First-principles data

Calculations on Hf2NbCN2 (Immm) with PET-MAD-S 1.6 (machine-learned potential) yield a B_0 of 223 GPa.